We ran RPBE on V_W-mediated Ta_W diffusion in W (path: the lowest for long-range travel) (remark: the same calculation in PBEsol missed its lab check) and found that its pressure derivative of the migration barrier, dE_m/dP is 0.8 Å³, its minimum ∂Em/∂ε_biax over orientations, (110) plane, tensile strain positive is -75 meV/%, its dE_m/dε for in-plane biaxial strain, (110) plane (ε > 0 in tension, max. over orientations) is 43 meV/%, its minimum strain derivative of the migration barrier over orientations, uniaxial stress along [100] (tensile strain positive) is -8 meV/% and its maximum strain derivative of the migration barrier over orientations, uniaxial stress along [100] (tensile strain positive) is -4 meV/%.

We ran HSE06 on r2SCAN geometries on an O atom (bonded to 2 In and 2 Ga; 3.16 Å from the defect) at an O vacancy (charge 0; the missing O was bonded to 3 Ga; nearest metals Ga at 1.4 Å, Ga at 1.6 Å, Ga at 2.3 Å, In at 3.2 Å and In at 3.7 Å) in a-InGaO (In:Ga = 1:2) (remark: such values missed their lab check; a learned potential made the glass; includes a lasting rearrangement of the glass) and found that its ¹⁷O quadrupole coupling constant (C_Q) is 3.40 MHz.

When substitutional Ta on the Hf site neighboring substitutional Sn on the Hf site in m-HfO2 (charge 0, spin 1/2, about C1 symmetry, nucleus: Hf with 7 O at 2.05 to 2.24 Å, 3.96 Å from the atom with the most spin) is calculated with DD-PBE0 on HSE06 geometries (remark: this charge is never the stable one), the atomic spin population (Voronoi partitioning) is 0.006 electrons.

When a zero-bias MIM junction of FE Hf0.5Zr0.5O2(001) (Pca2_1) with Pd(110) on both sides (8 cation planes thick, ordered alloy, fcc Pd strained to fit the film, abrupt single-domain model, polarization counted from cubic fluorite, polarized from bottom to top, with one O moved from the film's outermost layer into the electrode at the top interface, one per 79 Å², neutral cell) is calculated with spin-polarized r2SCAN+rVV10 on geometries relaxed without spin (remark: the same calculation in r2SCAN+rVV10 missed its lab check; an electrode reconstructed; the defect may be spread over several sites), the energy to remove that O from the film and insert it into the electrode is 3.58 eV.

We ran DD-RSH-CAM on Li at an interstitial site in monoclinic ScAl7N8 (Cm, No. 8) (atomically ordered alloy) (remark: a lower state may be missing; the carriers may be the host's own; this method missed its lab check) and found that its (0/1+) thermodynamic transition level above the valence band edge is 5.69 eV and its (0/1+) thermodynamic transition level below the conduction band edge is 0.32 eV.

When an O atom (of a hydroxyl; neighbours Zn at 2.05 Å (which has 4 O), In at 2.21 Å (6 O), Zn at 2.30 Å (5 O); H at 0.996 Å; 1.0 Å from the defect) at interstitial H (charge +1; as a hydroxyl; nearest metals Zn at 2.4 Å, In at 2.7 Å, In at 2.7 Å, Zn at 2.8 Å and In at 2.9 Å) in a-InZnO (In:Zn = 2:1) is calculated with r2SCAN with a full core hole (remark: such values missed their lab check; a learned potential made the glass; includes a lasting rearrangement of the glass), the O K-edge XAS onset shift vs. the same atom in the defect-free structure is 1.63 eV and the O K-edge XANES centroid shift (same atom, with defect minus without) is 0.72 eV.

We ran harmonic transition-state theory on optB88-vdW//rev-vdW-DF2 on the reaction CNH2* → CNH* + H* on Pt(111) (remark: the same calculation in rev-vdW-DF2 missed its lab check on barriers) and found that its 200 °C forward rate constant, log10(k/s⁻¹) is -1.8, its 300 °C forward rate constant, log10(k/s⁻¹) is 0.7, its 400 °C forward rate constant, log10(k/s⁻¹) is 2.4 and its log10 of the reverse rate constant in s⁻¹ at 300 °C, per site at unit coverages is 4.3.

When a surface O atom (bonded to H and Zn, and to B of the adsorbate; donating an H bond to O; level with the adsorbate-free surface's top heavy atom) beside the adsorbed product of the step O-H* + BCl3 → O-BCl2* + HCl on hydroxylated hexagonal (wurtzite) ZnO(10-10) with terminal OH at 3.0, bridging OH at 3.0 and H2O at 3.0 per nm² (coverage 0.75 × 10¹⁴ cm⁻²) is calculated with r2SCAN+rVV10 (remark: the product may have lower forms), the oxygen–hydrogen bond length is 0.97 Å, the oxygen–zinc bond length is 2.06 Å, the surface–adsorbate O–B bond length is 1.48 Å and the hydrogen-bond distance from the donated H to the O acceptor is 2.24 Å.

When the gas-phase dissociation AsMe2(NHtBu) → AsMe2 + NHtBu is calculated with CCSD(T)//ωB97X-D3(BJ) (remark: not checked against measurements), the bond dissociation energy D_0 is 2.77 eV.

When AlN(0001) after 2.0 HCl per nm² adsorb on a surface having three Al–NH2 and one Al–NH3 per four top-layer Al atoms (surface area of 1.00 nm² per cell) is calculated with HSE06//r2SCAN+rVV10 (remark: a rebuilt layer, which a real surface needn't reach; the polar slab has an unscreened field), the HOMO level of the slab's upper half relative to vacuum is -6.32 eV and the E_CBM − E_vac for the slab's top half is -1.25 eV.

We ran harmonic transition-state theory on optB88-vdW//rev-vdW-DF2 on the reaction Rh(CH2CHCHCH2)(Cp)* → Rh(CH2CHCHCH2)* + (Cp)* on Rh(211) precovered with 7.9 NH per nm² (in-plane cell area 1.78 nm²) (remark: the same calculation in rev-vdW-DF2 missed its lab check on clean surfaces' barriers; may be too fast, as any rise to the separated fragments isn't counted) and found that its 200 °C forward rate constant, log10(k/s⁻¹) is 7.6, its 300 °C forward rate constant, log10(k/s⁻¹) is 8.3, its 400 °C forward rate constant, log10(k/s⁻¹) is 8.9 and its log10 of the probability of reaction per impinging gas molecule at 300 °C, provided the layer does not block it is -0.1.

We ran binary-encounter-Bethe (BEB) theory on G0W0 levels//ωB97X-D3(BJ) on gaseous AsOCl (name: chlorooxoarsenic) (remark: this method missed its lab check) and found that its peak total electron-impact ionisation cross-section is 8.37 Å².

When a Ga atom (bonded to 4 O; 3.50 Å from the defect) at interstitial H (charge -1; as H on metal; nearest metals Ga at 1.7 Å, Ga at 1.8 Å, Ga at 2.7 Å, Ga at 3.2 Å and Ga at 3.2 Å) in amorphous In-Ga oxide (In:Ga = 1:5) is calculated with r2SCAN (remark: not checked against measurements; a learned potential made the glass; usually not the lowest form at this charge; without the cell's charged background, about 0.2 eV higher per unit of positive charge; with the core hole its sign may differ), the initial-state Ga 1s core-level binding energy shift relative to the Ga average in the defect-free film is 0.23 eV and the defect-induced initial-state shift in the Ga 1s binding energy of the same atom is 0.04 eV.

We ran DD-PBE0 on HSE06 geometries on a native O interstitial neighboring a native O interstitial in hexagonal La2O3 (charge -1, spin 1/2, about C1 symmetry, nucleus: O with 1 O at 1.44 Å and 4 La at 2.47 to 3.11 Å, part of the defect, 5.64 Å from the atom with the most spin) (remark: this charge is never the stable one) and found that its isotropic ¹⁷O HFCC is 0.10 MHz, its anisotropic ¹⁷O hyperfine coupling constant b (A∥ = a + 2b) is -0.12 MHz, its e²qQ/h for ¹⁷O is -17.8 MHz and its atomic spin population (Voronoi partitioning) is 0.000 electrons.

We ran harmonic transition-state theory on RPBE//rev-vdW-DF2 on the reaction SiH2I2* → SiH2I* + I* on Si-terminated IrSi(011) (axes b < a < c) precovered with 2.5 CH2CHCH2 per nm² (1.57 nm² cell) (remark: the saddle is mainly another motion than the bond's breaking) and found that its log10 of the reverse rate constant in s⁻¹ at 300 °C, per site at unit coverages is -8.8.

When the surface reaction COH_ads → OH_ads + C_ads at the Hf/N-terminated (100) surface of HfN is calculated with rev-vdW-DF2 (remark: not checked against measurements), the energy of reaction with all species adsorbed separately is -1.73 eV.